Simulation summary

When a rutile TiO2 supercell (8 formula units) with 1 Sc and 1 V substituting for Ti atoms (space group P1, fully optimized lattice, most stable atomic arrangement found) is calculated with r2SCAN+rVV10 (remark: not checked against measurements), the maximum displacement of oxygen atoms from their ideal sites is 0.20 Å.

When a (111) superlattice composed of the perovskites SrTiO3 and SrZrO3 (monoclinic Pc, 2:2 cation planes per period, zero-stress geometry) is calculated with r2SCAN+rVV10 (remark: not checked against measurements), the maximum displacement of oxygen atoms from their ideal sites is 0.46 Å.